DFT results

| Compound | Space group | System | Functional | Work function [eV] |
|---|---|---|---|---|
| Hf2Zr2VN5 | C2/m | (100) surface, 13.7 Å film | HISS | 4.21 |